Q: What does DFT-r2SCAN give for a (110) slab of GaLiO2 (space group Pna21, #33) (LiO-terminated, with Li beneath)?
A: The occupied surface-state level above the bulk VBM is 1.78 eV, the empty surface state depth below E_C is 0.25 eV and the scalar surface stress ½ Tr f (positive if tensile) is -0.5 N/m.

Q: What does DFT-r2SCAN give for the (20-1) surface of Gd2SiO5 (space group C2/c) (ending in O over O)?
A: The occupied surface-state level above the bulk VBM is 0.20 eV, the empty surface state depth below E_C is 0.52 eV and the scalar surface stress ½ Tr f (positive if tensile) is 1.4 N/m.

Task: estimate the r2SCAN+U result for a (110) slab of VNbO4 (space group I41md, #109) (terminated by 2 O, with NbV beneath).
Answer: occupied surface-state level above the bulk VBM 0.17 eV and scalar surface stress ½ Tr f (positive if tensile) 0.4 N/m

Task: estimate the r2SCAN+U result for a (010) slab of NiLa4LiO8 (space group Cmmm, #65) (terminated by 2 O, with 2 La beneath).
Answer: occupied surface-state level above the bulk VBM 0.26 eV and scalar surface stress ½ Tr f (positive if tensile) 2.9 N/m

Q: What does DFT-r2SCAN give for a (100) slab of tolovkite (IrSbS) (SbS-terminated, with Ir beneath)?
A: The occupied surface-state level above the bulk VBM is 0.48 eV, the empty surface state depth below E_C is 0.58 eV and the scalar surface stress ½ Tr f (positive if tensile) is 0.1 N/m.

Task: estimate the DFT-r2SCAN result for the (001) surface of AlN (space group P42/mnm) (ending in AlN over AlN).
Answer: occupied surface-state level above the bulk VBM 0.59 eV, empty surface state depth below E_C 1.08 eV and scalar surface stress ½ Tr f (positive if tensile) -0.4 N/m

Q: What does r2SCAN+U give for the (010) surface of Co3(BO3)2 (space group Pnnm) (ending in O over half a plane of B, 2 O and 3 Co)?
A: The occupied surface-state level above the bulk VBM is 1.37 eV, the empty surface state depth below E_C is 0.39 eV and the scalar surface stress ½ Tr f (positive if tensile) is -0.4 N/m.

Q: What does r2SCAN+U give for the (001) surface of CoNbO4 (space group C2/m) (ending in 2 O over Co)?
A: The occupied surface-state level above the bulk VBM is 0.78 eV and the scalar surface stress ½ Tr f (positive if tensile) is 3.7 N/m.

Task: estimate the r2SCAN+rVV10 result for a (010) slab of InHoBa2Se5 (space group Cmc21, #36) (Se-terminated, with InSe beneath) (remark: 4f levels left out).
Answer: occupied surface-state level above the bulk VBM 0.62 eV and scalar surface stress ½ Tr f (positive if tensile) 0.4 N/m

Q: What does DFT-r2SCAN give for the (10-10) surface of 2H-AgGaO2 (space group P63/mmc) (ending in AgO2 over 2 Ga)?
A: The occupied surface-state level above the bulk VBM is 0.26 eV and the scalar surface stress ½ Tr f (positive if tensile) is 1.7 N/m.

Q: What does DFT-r2SCAN give for a (101) slab of Ga2MgGeN4 (space group I-42m, #121) (terminated by a half layer of Mg, with N beneath)?
A: The occupied surface-state level above the bulk VBM is 0.71 eV, the empty surface state depth below E_C is 0.58 eV and the scalar surface stress ½ Tr f (positive if tensile) is 1.0 N/m.

Q: What does DFT-r2SCAN give for a (100) slab of Sm2C3N6 (space group C2/m, #12) (N-terminated, with C beneath) (remark: 4f levels left out)?
A: The occupied surface-state level above the bulk VBM is 0.24 eV and the scalar surface stress ½ Tr f (positive if tensile) is 1.5 N/m.

Q: What does r2SCAN+rVV10 give for a (011) slab of Sb2F7 (space group P21/m, #11) (terminated by 2 F, with F beneath)?
A: The occupied surface-state level above the bulk VBM is 0.32 eV, the empty surface state depth below E_C is 0.18 eV and the scalar surface stress ½ Tr f (positive if tensile) is 0.0 N/m.

Task: estimate the DFT-r2SCAN result for a (100) slab of TiO5S (space group Pnma, #62) (O-terminated, with S beneath).
Answer: occupied surface-state level above the bulk VBM 0.22 eV and scalar surface stress ½ Tr f (positive if tensile) 0.7 N/m

Q: What does DFT-r2SCAN give for a (011) slab of FeCa4N4 (space group Ibca, #73) (N-terminated, with a half layer of N, Ca, Fe, Ca, Ca, 2 N, 2 Ca and N beneath)?
A: The occupied surface-state level above the bulk VBM is 0.41 eV, the empty surface state depth below E_C is 0.12 eV and the scalar surface stress ½ Tr f (positive if tensile) is -0.5 N/m.

Task: estimate the DFT-r2SCAN result for a (100) slab of Ce4NS3Cl3 (space group Cmc21, #36) (terminated by Cl (out of CeSCl), with CeS (out of CeSCl) and Ce2NSCl beneath).
Answer: occupied surface-state level above the bulk VBM 0.21 eV and scalar surface stress ½ Tr f (positive if tensile) 0.1 N/m

Q: What does DFT-r2SCAN give for a (110) slab of Cu3Tb3Sb4 (space group I-43d, #220) (terminated by a half layer of TbCu, with Sb beneath) (remark: 4f levels left out)?
A: The occupied surface-state level above the bulk VBM is 0.40 eV and the scalar surface stress ½ Tr f (positive if tensile) is 0.5 N/m.

Q: What does DFT-r2SCAN give for a (01-12) slab of 3R-RhAgO2 (O-terminated, with AgRh beneath)?
A: The occupied surface-state level above the bulk VBM is 0.31 eV and the scalar surface stress ½ Tr f (positive if tensile) is 0.4 N/m.

Q: What does DFT-r2SCAN give for the (221) surface of CuWO4 (space group P-1) (ending in half a plane of O over half a plane of O and CuO)?
A: The occupied surface-state level above the bulk VBM is 0.27 eV and the scalar surface stress ½ Tr f (positive if tensile) is 0.9 N/m.

Task: estimate the DFT-r2SCAN result for a (111) slab of Sc3YO6 (space group Ia-3, #206) (terminated by 3 O, with 6 O beneath).
Answer: occupied surface-state level above the bulk VBM 0.36 eV and scalar surface stress ½ Tr f (positive if tensile) 1.6 N/m

Q: What does DFT-r2SCAN give for a (010) slab of monoclinic MoGd2O6 (terminated by 2 O, with 2 O, 2 O and 3 Gd beneath)?
A: The occupied surface-state level above the bulk VBM is 0.48 eV and the scalar surface stress ½ Tr f (positive if tensile) is 0.9 N/m.

Task: estimate the DFT-r2SCAN result for a (010) slab of Al2MgS4 (space group Pnma, #62) (terminated by a half layer of AlS2, with MgAlS2 beneath).
Answer: occupied surface-state level above the bulk VBM 0.74 eV and scalar surface stress ½ Tr f (positive if tensile) 0.3 N/m

Task: estimate the r2SCAN+rVV10 result for a (102) slab of ErBa2Cl7 (space group P21/c, #14) (terminated by 2 Cl, with Cl beneath) (remark: 4f levels left out).
Answer: occupied surface-state level above the bulk VBM 0.16 eV and scalar surface stress ½ Tr f (positive if tensile) 0.6 N/m

Q: What does DFT-r2SCAN give for the (10-2) surface of Rb2LiLa(BO3)2 (space group P21/c) (ending in Li over O)?
A: The occupied surface-state level above the bulk VBM is 0.47 eV, the empty surface state depth below E_C is 0.68 eV and the scalar surface stress ½ Tr f (positive if tensile) is -0.3 N/m.